First-principles data

According to PBE+rVV10L, Pt$_5$Ta$_3$W$_2$ (P4/mmm) (under biaxial strain of -0.75% in the (001) plane) has a mean density of states in a window of roughly ±0.2 eV centred on E$_F$ of 0.706 states/eV per atom, a strain energy per atom of 2.705 meV atom⁻¹ and a half-trace of the in-plane stress tensor (compression negative) of -3.510 GPa.
According to DFT-LDA, C$_5$PbSi$_4$ (R3m) (under biaxial strain of -1.2% in the (0001) plane) has a computed smallest direct gap of 1.201 eV.
According to HSE06@PBE, GeN$_2$OSi (P2$_1$) has a computed bandgap of 5.16 eV.
At the r²SCAN level, AuAg4In3 (P-6m2) shows a ΔH$_f$ of 0.04 eV per atom.
According to GGA-PBEsol, CuNaS (P4/nmm) (under biaxial strain of +3% in the (001) plane) (remark: doubtful: the gap is so narrow that the bands may be inverted) has an electron effective mass of 0.09 m_e.
At the rSCAN level, ZrSnGe3SiN8 (Pm) shows an electron effective mass of 0.30 m_e.
According to DFT-LDA, 1T-Se$_2$Ti (remark: without LO-TO splitting) has an ω$_{max}$(Γ) of 315 1/cm.
According to GGA-PBEsol, AuNa (Fd-3m) has a mean density of states in a window of roughly ±0.2 eV centred on E$_F$ of 0.304 states/eV per atom.
At the GGA-PBEsol level, TaCoGe2Si2 (R3m) shows a computed bandgap of 0.00 eV.
According to DFT-LDA, Cd$_3$SeTe$_2$ (P3m1) (at 6 GPa) has a computed smallest direct gap of 0.303 eV.
At the vdW-DF-cx level, ScVI6 (P-31m) shows a ΔH$_f$ of -1.35 eV per atom.
At the HSE level, Al6N5P (Cm) (on the lattice of Ga6N5P) shows a computed bandgap of 1.25 eV.
At the r²SCAN level, a two-dimensional (2D) nanosheet of CdCl$_4$Zn (strained +1% along both in-plane axes) shows a computed smallest direct gap of 4.671 eV.
According to HSE06@PBE, Ca$_3$P$_4$ (Fdd2) has a computed bandgap of 1.56 eV.
According to r2SCAN+D3(BJ), Al$_4$SSe$_3$ (Cm) has a mean distance d$_{avg}$ of the 4 nearest atoms from the Al site of 2.448 Å.
According to GGA-PBEsol, Mg2HfSnO6 (P4/mmm) has a computed bandgap of 0.77 eV.
At the r²SCAN level, BiO$_6$RbRu$_2$ (P4/mmm) shows an average volume per atom of 12.3 Å³ per atom.
At the r²SCAN level, a two-dimensional (2D) nanosheet of NbS$_3$SeW (uniaxial strain of -1.5% in the sheet plane, transverse to the shortest primitive vector) shows a mean density of states in a window of roughly ±0.2 eV centred on E$_F$ of 0.482 states/eV per atom.
According to mBJ, BaBiKO$_6$Ti (F-43m) (at 12 GPa) has an electron effective mass of 0.35 m_e.
At the DFT-LDA level, RhCo2Ag (P3m1) shows a net magnetization of 0.95 μB/atom.
According to PET-OMat-S (machine-learned potential), AgCu$_2$Sn (P-6m2) (remark: without LO-TO splitting) has an ω$_{max}$(Γ) of 229 1/cm.
At the rev-vdW-DF2 level, Te$_2$Zr (P-3m1) (under biaxial strain of +3% in the (0001) plane) shows a mean density of states in a window of roughly ±0.2 eV centred on E$_F$ of 0.288 states/eV per atom and a mean carrier speed at the Fermi energy of 4.378 10⁵ m/s.
According to r²SCAN, BiCo$_2$CuO$_4$ (C2/m) (at 15 GPa) (remark: doubtful) has a mean density of states in a window of roughly ±0.2 eV centred on E$_F$ of 0.228 states/eV per atom.
According to GGA-PBE, NbO$_4$W (Cmmm) (uniaxial strain ∥ [100]: -2.4%) has a distance from Nb to its farthest first-shell neighbor of 2.057 Å and a ⟨ε$_⊥$⟩ of 0.525 %.
According to PET-MAD-S 1.6 (machine-learned potential), Al3AsSb2 (Imm2) (-3% biaxial strain in the (001) plane) has an average volume per atom of 26.3 Å³ per atom.
At the PBE+D3(BJ) level, AsClTi (P3m1) (under biaxial strain of +1% in the (0001) plane) shows a lowest q = 0 optical phonon frequency ν$_{opt}$ (minus sign if imaginary) of 139.0 1/cm.
According to GGA-PBEsol, N$_2$ScY (C2/m) has a mean distance d$_{avg}$ of the 6 nearest atoms from the Y site of 2.364 Å.
According to PET-OMAD-S (machine-learned potential), BaSrHf2O6 (Fm-3m) (-3% biaxial strain in the (001) plane) has an average volume per atom of 13.4 Å³ per atom.
According to vdW-DF, CoFe$_2$Ni$_2$ (R3m) (remark: doubtful: it includes the strain energy of another functional's geometry) has a ΔH$_f$ of 0.07 eV per atom.
According to GGA-PBEsol, Cu$_8$Ge$_2$HfSr (Cmmm) has a mean density of states in a window of roughly ±0.4 eV centred on E$_F$ of 0.415 states/eV per atom.
At the vdW-DF level, MgO$_6$Zn$_5$ (P3m1) (under biaxial strain of +0.8% in the (10-10) plane) (remark: doubtful: the differences between the cells may be largely numerical noise or rounding) shows a hole eff. mass (directional harmonic avg.) of 0.728 m_e.
According to PET-OMAD-S (machine-learned potential), O$_{10}$SbTa$_3$ (Pmm2) (uniaxial strain ∥ [001]: -1.2%) has an average volume per atom of 13.7 Å³ per atom.